Simulation summary

Crystal & Space group & Theory & Density of electronic states g(E) within roughly 0.2 eV on either side of the Fermi level [states/eV per atom] & Mean Fermi speed [10⁵ m/s] \\
\hline
hcp Ag & P63/mmc, #194 & PBEsol & 0.279 & 13.37 \\